Computed values

1. SiH₃OH* dissociation into SiH₃* and OH* on Ru(101̄5): rev-vdW-DF2 (remark: this method missed its lab check; it probably has a faster way to split; only an estimate, as no saddle converged; a reactant or product has no intact minimum) transition-state energy relative to the gas-phase reactant -1.68 eV
2. the reaction Ir(EtCp)(chd)* → Ir(cyclo[C(CHCH3)CHCHCHCH])(chd)* + H* on Ir(111) precovered with 7.4 O per nm², 1.61 nm² cell, chd: 1,3-cyclohexadiene: r²SCAN+rVV10//rev-vdW-DF2 (remark: the same calculation in rev-vdW-DF2 missed its lab check on clean surfaces' barriers; the barrier may be too high, as the path starts above the reactants' lowest state; any barrier to entering the layer is left out) transition-state energy relative to the gas-phase reactant -0.54 eV